Computed values

According to optB88-vdW//rev-vdW-DF2, the reaction TiCl* + H* → Ti* + HCl* on Si-terminated TiSi(210) (axes b < c < a) (remark: this method puts whole depositions too far uphill) has a reaction energy (each species adsorbed separately) of 2.32 eV. According to DLPNO-CCSD(T)/CBS//B3LYP-D4 plus ωB97M-V/SMD solvation, the aqueous Si-Si cleavage reaction between HF and the SiH(SiH3)(OH)-SiH3 cluster model of silicon (3 further explicit waters, etchant at 1 mol/L, associative path) (remark: this method missed its lab check; the change with temperature is unreliable) has a log10 of the Eyring rate per bond in s⁻¹ (80 °C, 1 mol/L of etchant) of -2.9. At the HSE06 level, Br on O's site in α-quartz SiO2 (P3221) (net spin 1 μB at charge 0 and 0 μB at charge -1) shows a transition level above valence band (0/-1) of 5.69 eV and a transition level below conduction band (0/-1) of 2.13 eV. According to HISS, an O vacancy with added 2 F near the interface of HfO2 on Si(001) (0.3 Å into the amorphous HfO2 from interface 1, the upper (001) face of Si against HfO2) (remark: one site in one model; the defect moves or rebonds away from this site; a nearby site is lower; not checked against measurements) has a passivation reaction energy (negative if exothermic) exchanging atoms with F2 molecules (Fermi level at mid-gap of Si) of -8.68 eV and a passivation reaction energy (negative if exothermic) from 2 HF, releasing H2 (Fermi level at mid-gap of Si) of -2.60 eV. At the r²SCAN + one-dimensional multiphonon theory with HSE06 coupling level, a gallium-on-nitrogen antisite in wurtzite GaN (P6_3mc) (net spin 0 μB at charge +4 and 1 μB at charge +3) (remark: one charge is never the lowest (negative U); other routes probably dominate; the repulsion is overstated; depends on where the coupling is taken; such values missed their lab check badly, and real capture can be far faster) shows a direct multiphonon capture cross-section at 300 K (hole capture at charge +3) of 1.3e-22 cm². According to r²SCAN, the P-4m2 phase of Si3Ge with gallium substituted for 6.25% of its germanium atoms (7.5×10²⁰ dopants per cm³) (ordered alloy, periodic array of neutral dopants, at the undoped r2SCAN lattice, no spin-orbit coupling) (remark: the same calculation in HSE06 missed its lab check) has an optical effective mass along c (undoped host with as many holes in rigid bands) of 0.343 m_e and an optical effective mass perpendicular to c (undoped host with as many holes in rigid bands) of 0.344 m_e. According to r²SCAN with half a core hole, the O atom (of those within 4 Å) whose 1s level changes most at an O vacancy (charge +2) in amorphous In-Ga-Zn oxide (In:Ga:Zn = 5:1:6) (remark: such values missed their lab check; a learned potential made the glass; some sites aren't minima in HSE06; some sites include a lasting rearrangement of the glass) has a shift of the centroid of the O K-edge absorption (relative to the same atom without the defect, mean over 16 sites) of -0.16 eV, a shift of the centroid of the O K-edge absorption (relative to the same atom without the defect, lowest of 16 sites) of -0.55 eV, a shift of the centroid of the O K-edge absorption (relative to the same atom without the defect, highest of 16 sites) of 0.27 eV and a scatter (1σ) of the shift of the centroid of the O K-edge absorption (over 16 sites) of 0.23 eV. At the B3LYP-D4/C-PCM level, the second transition state in the aqueous oxidation of the Si-H bond of Si(SiH3)(NH2)(OH)-H (a cluster model of silicon with nitrogen) by HO2⁻ (3 further explicit waters, etchant at 1 mol/L, multistep oxidation; at this point: H-O forms, Si-H breaks, O-O breaks and H transfer) shows a Si-H distance (bond to the leaving group) of 1.622 Å and a magnitude of the imaginary frequency of 632 cm-1. According to B2GP-PLYP-D3(BJ)//ωB97X-D3(BJ), gaseous Ru(OMe) (name: methoxoruthenium) (remark: not checked against measurements; a ground state's spin is unsure) has an adiabatic electron affinity of 0.95 eV and an anion vertical detachment energy of 1.09 eV. At the optB88-vdW//rev-vdW-DF2 level, Al(Me-amd)I2 on IrAl(110) terminated by both Al and Ir (Me-amd: N,N'-dimethylacetamidinate) (remark: the same calculation in rev-vdW-DF2 missed its lab check; an adsorbate has partly split; some starts fell apart, so it may be short-lived) shows an adsorption energy (negative if bound) of -2.59 eV and a formation energy (against Al(s), CH4(g), NH3(g), HI(g) and H2(g)) of -1.73 eV. According to r²SCAN+rVV10, polar o-Hf0.5Zr0.5O2 with 12.5% of the cations replaced by Er and 3.12% of the O sites left vacant as compensation (stress-free, one quasi-random Hf14Zr14Er4O62 cell, single domain, axis 1 the long one and 3 along the polarization as counted from fluorite) has a clamped-ion elastic constant C33 of 425 GPa. According to r²SCAN+rVV10, a surface Si atom (bonded to N and 2 Si, and to O of the adsorbate; 1.5 Å below the adsorbate-free surface's top heavy atom) beside reacted acetic acid (inserted into a surface Si-Si bond) on Si(100)-(2×1) slab with one NH2 at the same end of every dimer in a row and one H at the opposite end (coverage 0.85 per nm²) (remark: other products may be lower) has a bond length Si-N of 1.73 Å, a shortest bond length Si-Si of 2.34 Å, a longest bond length Si-Si of 2.37 Å and a bond length Si-O (to the adsorbate) of 1.66 Å.